First-principles data

r²SCAN+rVV10 predicts that the band of the rock of CH3 bonded to N (mixed with the antisymmetric N-C stretch of CH3 bonded to N; the 4th highest in wavenumber of 4 such; one mode per cell) at the reacting site after the step O-SiMe3* + SiH(NMe2)3 → O-SiH(NMe2)2* + SiMe3(NMe2) (earlier: SiMe3(NMe2) binds at O-H and loses NMe2 as HNMe2) on Q³ α-cristobalite SiO2(101) surface (4.9 SiOH nm⁻²) (A_cell = 1.6 nm²) (remark: such values missed their lab check in r2SCAN+rVV10; the product may have lower forms) has a harmonic vibrational frequency of 1073 cm^-1 and a harmonic wavenumber after deuteration (H → D) of 836 cm^-1.